monoclinic Rh1 Ru2 (C2/c) was studied in r²SCAN, where its D_calc equals 12.46 g/cc, its mean NN distance equals 2.644 Å, its a-axis length equals 8.109 Å, its cell parameter along the b axis equals 4.685 Å, its cell length c equals 5.069 Å and its conventional-cell β equals 122.4 degrees.
rhombohedral Bi1 Lu1 O3 (R-3) (at 2 GPa) was studied in GGA-PBEsol, where its static dielectric constant κ equals 26.6.
Within TPSS, trigonal C4 Cr2 Hf1 Si1 (P3m1) (remark: doubtful: the average over energy may be far from the value at the Fermi level itself, and can even change the other way) is found to have an average DOS within approximately ±0.2 eV of the Fermi level of 0.467 states/eV per atom.
Within rVV10, trigonal Hf1 Pt3 S8 (P-3m1) (+3% biaxial strain in the (0001) plane, other dimensions held) is found to have a frequency of the lowest Γ-point optical mode (negative values denote imaginary frequencies) of 17.57 cm-1.